When the bound vacancy–chlorine pair in tungsten (W) [Pm$\bar{3}$n, cubic] (the lowest of the inequivalent W sites, Cl next to 8 W) is calculated with r2SCAN (remark: not checked against measurements), the binding energy E$_{b}$ between the vacancy and the Cl interstitial (zero-point vibrations omitted, positive if binding is favourable) is 5.57 eV and the E$_{bind}$(Cl_i–vacancy) incl. ZPE (attraction positive) is 5.61 eV.
When Y on Hf's site in HfO2 [Pca21] (charge +1, spin 1, about C1 symmetry, nucleus: O with 3 Hf at 2.13 to 2.27 Å and 1 O at 2.33 Å, with the most spin) is calculated with r2SCAN on HSE06 geometries (remark: a lower, rearranged state exists; the defect's images may have set the spin's place; the electron may be partly the host's own; in a test radical the isotropic part was over 25% off the all-electron value), the Fermi contact hyperfine coupling a$_{iso}$ of ¹⁷O is -38.9 MHz and the anisotropic ¹⁷O hyperfine coupling constant b (A∥ = a + 2b) is -40.2 MHz.
When vacancy-mediated K diffusion in molybdenum mononitride (MoN) [Pnma, orthorhombic] (on Mo's site, paired with a vacancy of Mo, axes b < c < a, rich limits set by the pure elements or spontaneous vacancies, ignoring other compounds) is calculated with RPBE on r2SCAN geometries (remark: the same calculation in r2SCAN missed its lab check; the perfect host can distort, which makes this less sure; a structure wasn't relaxed in its final electronic state; diffusion in real samples may be far faster), the Mo-rich activation energy for diffusion via equilibrium vacancies is 2.56 eV and the N-rich activation energy for diffusion via equilibrium vacancies is 2.12 eV.
When a substitutional Pd impurity at the Zn site (Pd$_{\mathrm{Zn}}$) in zinc oxide (ZnO) (charge 0, spin 1, about Cs symmetry, nucleus: Zn with 4 O at 1.96 to 1.99 Å, 3.12 Å from the atom with the most spin, mean of 2 alike) is calculated with DD-PBE0 on HSE06 geometries (remark: the isotropic part lacks core polarization), the a$_{iso}$(⁶⁷Zn) is -1.84 MHz and the axial hyperfine parameter b(⁶⁷Zn) (where A∥ = a + 2b) is -0.19 MHz.
We ran LAK ΔSCF on r2SCAN geometries on a Ga atom (with a share of the trapped electrons; neighbours O at 1.90, 1.91 and 1.95 Å; nearest metal Ga at 2.50 Å; 1.36 Å from the defect) at an O vacancy (charge 0; the missing O was bonded to 3 Ga; nearest metals Ga at 1.4 Å, Ga at 1.8 Å, Ga at 2.2 Å, Ga at 3.4 Å and Ga at 3.4 Å) in amorphous InGaO_x (In/Ga = 1/5) (remark: not checked against measurements; a learned potential made the glass) and found that its ΔE$_{B}$(Ga 2p) with respect to the pristine-film Ga average is -0.47 eV.
We ran transition-state theory on r2SCAN+rVV10 with RPBE's prefactor on a single Mo adatom at an A step (with a square microfacet) of fcc Co(111) (remark: this method missed its lab check on barriers; the adatom is metastable, as it's lower once it enters or rearranges the surface; functionals disagree on its spin; the prefactor is assumed, and may be tenfold off) and found that its rate constant k(25 °C) per path for descent of the step by the exchange mechanism is 9e+08 s⁻¹, its rate constant k(100 °C) per path for descent of the step by the exchange mechanism is 4.7e+09 s⁻¹, its rate constant k(250 °C) per path for descent of the step by the exchange mechanism is 3.1e+10 s⁻¹ and its rate constant k(400 °C) per path for descent of the step by the exchange mechanism is 8.7e+10 s⁻¹.
We ran r2SCAN on heavily Ce-doped α-Ga$_{2}$O$_{3}$ (R-3c), [Ce] = 6.5×10²⁰ cm⁻³ (1.56% of Ga sites) (periodic array of neutral dopants, at the undoped r2SCAN lattice, no spin-orbit coupling) (remark: not checked against measurements; dopant states pin the Fermi level, so the carrier count is an estimate) and found that its valence-band shift ΔE$_{v}$ relative to the undoped crystal, aligned at the host cores is -0.018 eV, its retained spectral weight at the valence band maximum (VBM) is 87 %, its Ce character of the VBM is 0.4 %, its energy of the minority-spin valence band edge relative to the majority-spin edge is 0.001 eV, its change in CBM energy due to doping, with the host atom cores as reference is 0.065 eV and its remaining spectral weight at the bottom of the conduction band is 96 %.
When Zn2SnO4 (P4122) with Hf on 25% of the Sn sites (3.1×10²¹ cm⁻³) (periodic array of neutral dopants, at the undoped r2SCAN lattice, no spin-orbit coupling) is calculated with TASK on r2SCAN geometries (remark: not checked against measurements), the free carriers per dopant in the host bands is 0.00.
When Pd migration by the vacancy mechanism in RhAl [Pm-3m] (on Rh's site, paired with a vacancy of Rh) is calculated with optB86b-vdW on r2SCAN geometries (remark: the same calculation in r2SCAN missed its lab check; an upper bound), the Q at fixed vacancy concentration is 3.17 eV.
We ran HSE06 on O-site C with added H close to the a-HfO$_{2}$/a-In$_{3}$GaZn$_{2}$O$_{8}$ interface (2.5 Å into the amorphous In3GaZn2O8 from interface 1) (remark: one site in one model; includes a wider rearrangement of the stack; its depth differs with its charge; the passivant doesn't stay bonded at the defect; not checked against measurements) and found that its H binding energy at fixed charge state q = +4 (free-atom reference, positive = bound) is 1.97 eV, its H binding energy at fixed charge state q = +3 (free-atom reference, positive = bound) is 3.43 eV, its energy released on binding a free H atom, with the Fermi level at the valence-band maximum of amorphous In$_{3}$GaZn$_{2}$O$_{8}$ is 3.93 eV, its energy released on binding a free H atom, with the Fermi level at mid-gap of amorphous In$_{3}$GaZn$_{2}$O$_{8}$ is 2.80 eV and its energy released on binding a free H atom, with the Fermi level at the conduction-band minimum of amorphous In$_{3}$GaZn$_{2}$O$_{8}$ is 1.92 eV.
We ran harmonic transition-state theory on r2SCAN+rVV10//rev-vdW-DF2 on the reaction Ni(acac)2* → Ni(CH3C(O)CHC(CH2)O)(acac)* + H* on Ni/Si-terminated NiSi(111) precovered with 2.6 N(CH3)2 per nm² (1.54 nm² cell, acac: acetylacetonate) (remark: the same calculation in rev-vdW-DF2 missed its lab check on clean surfaces' barriers; a lower path, on which other bonds change too, may exist; only an estimate, as no saddle converged; may be too fast, as any rise to the separated fragments isn't counted) and found that its log10 of the reactive sticking coefficient at 300 °C, neglecting site blocking by the layer is -6.3.
We ran PBEsol on Nb on Ta's site next to a vacancy of Ta in Ta [Im-3m] (in the lowest form on its migration path) (remark: a rival form or path lies close; this method missed its lab check) and found that its trace of the relaxation volume tensor is -7.9 Å³.
When the reaction La-O + HCl → La-Cl + H-O of one molecule with one La-O bond in amorphous La2Si2O7 (mean over 3 typical bonds) is calculated with r2SCAN on r2SCAN+rVV10 geometries (remark: the same calculation in r2SCAN+rVV10 missed its lab check on reaction energies; a learned potential made the glass; the search is unsure in glasses with a metal; at some sites the attacked bond doesn't fully break; at some sites it includes a lasting rearrangement of the glass), the ΔE$_{r}$ with respect to the isolated gas molecule and the empty glass host (exothermic if < 0) is 0.23 eV.
We ran PBEsol at r2SCAN's lattice on a substitutional Mg impurity at the Al site next to a H interstitial defect (Mg$_{\mathrm{Al}}$–H$_{\mathrm{i}}$) in theta-aluminum oxide [C2/m, monoclinic] (charge 0, C1 symmetry) and found that its H–O bond length at the defect is 1.020 Å and its H···O distance from the defect H atom to the nearest acceptor it points toward is 1.655 Å.
When the aqueous cleavage of the Si-Si bond of Si(SiH3)2F-SiH3 (a cluster model of silicon) by NH2O⁻ (3 further explicit waters, etchant at 1 mol/L, associative path) is calculated with ωB97M-V/SMD//B3LYP-D4 (remark: this method missed its lab check; the change with temperature is unreliable; rough, as its top isn't a saddle), the maximum Gibbs energy rise from the reactants or any on- or off-path minimum to a later transition state at 80 °C is 73.7 kJ/mol and the log10 k (Eyring, per bond, k in s⁻¹, 80 °C, 1 M etchant) is 2.0.
We ran PBEsol on HSE06 geometries on a substitutional Hf impurity at the Al site next to a substitutional Zr impurity at the Al site (Hf$_{\mathrm{Al}}$–Zr$_{\mathrm{Al}}$) in aluminum nitride (AlN) (charge +1, spin 1/2, about C1 symmetry, nucleus: N with 2 Al at 1.85 to 1.87 Å, 1 Hf at 2.04 Å and 1 Zr at 2.08 Å, 2.08 Å from the atom with the most spin) and found that its a$_{iso}$(¹⁴N) is -0.57 MHz, its ¹⁴N anisotropic hyperfine constant b (A∥ = a + 2b) is 2.31 MHz, its ¹⁴N nuclear quadrupole coupling constant is 0.86 MHz and its Voronoi spin population of the atom is 0.071 electrons.